Simulation summary

Calculations on Pb2CGe (P3m1) with DFT-PBEsol yield a crystal density of 9.449 g/cm^3, a mean nearest-neighbor separation of 2.385 angstrom, an a-axis length of 3.381 angstrom, a c-axis lattice parameter of 17.71 angstrom and an avg. 1NN shell distance (Pb site) of 2.718 angstrom.
With AM05, we obtain for palladium monosilicide (PdSi) (P213, #198) an electronic DOS in a window of about ±0.2 eV centered on the Fermi energy of 0.334 states/eV per atom.
Calculations on YAlO3 (R-3c) with hybrid DFT (HSE06) yield a calculated band-gap energy of 6.75 eV.
With DFT (r2SCAN), we obtain for InVSi2O6 (C2/c, #15) a total magnetic moment per atom of 0.20 μ_B/atom.